| formula | method | remark | relative energy (diamond lattice taken as zero) [meV per atom] |
|---|---|---|---|
| elemental silicon-II | DFT-PBE | doubtful: it includes the strain energy of another functional's geometry | 291.2 |